| Compound | Space group | System | Method | Remark | Defect formation energy [eV] |
|---|---|---|---|---|---|
| CaMg2 | No. 194 | neutral vacancy on the Mg sublattice (12-fold site), 36-atom cell, Mg-rich | r2SCAN+D4 | doubtful: it includes the strain energy of another functional's geometry | 1.08 |
| MoSSe | No. 187 | neutral vacancy on the S sublattice, 24-atom cell, from the pure elements | PET-OMat-S+D3(BJ) (machine-learned potential) | - | 3.52 |
| CuTe2 | Pa-3 | neutral Te vacancy, 24-atom cell, Te-rich | optB88-vdW | doubtful: it includes the strain energy of another functional's geometry | 0.62 |
| Ta4N5 | No. 87 | neutral vacancy on the N sublattice (5-fold site), 36-atom cell, Ta-rich | DFT (PBEsol) | - | 0.59 |